{"formula": "KAlZr2O6", "sg": "Pmmm", "xc": "HSE06@PBE", "calculated smallest direct gap [eV]": 4.028}
{"formula": "tetragonal In6 Pd1", "sg": "P4/mmm, no. 123", "xc": "DFT-HSE06", "density of states within about 0.2 eV of the Fermi level [states/eV per atom]": 0.400}
{"formula": "monoclinic Bi1 Sb1 Sc2 Te6", "sg": "Cm, no. 8", "xc": "HSE06+D3(BJ)", "remark": "doubtful: it includes the strain energy of another functional's geometry", "formation energy [eV/atom]": -0.80}
{"formula": "cubic Li3 Zn1", "sg": "Fm-3m, no. 225", "xc": "DFT-PBEsol", "bulk modulus [GPa]": 25}